Computed values

compound	symmetry	system	method	remark	result
monoclinic InN₆Sc₂Y₃(100) slab	C2/m, monoclinic	d_slab = 10.0 Å	DFT-LDA	doubtful: it includes the strain energy of another functional's geometry	surface energy 2.57 J/m²
trigonal HfIr₂Sc₂(112̄0) slab	P3̄m1, trigonal	d_slab = 8.9 Å	vdW-DF3-opt2	-	work function 4.04 eV